HISS run on Zn2CdS3 (R3m), (11-20)-oriented surface, 7.8 Å film (remark: doubtful: it includes the strain energy of another functional's geometry) finished: E_surf = 0.41 J m-2
HSE06 run on Au2AgZn4 (R-3m), (10-11) surface, 7.4 Å film finished: calculated band gap E_g = 0.00 eV